LDA run on Cu3AuAg2In4Sn2 [Fmm2] finished: enthalpy of formation = 0.0 eV per atom
optB86b-vdW run on AuAgIn [I4mm] (remark: doubtful: it includes the strain energy of another functional's geometry) finished: enthalpy of formation = -0.1 eV per atom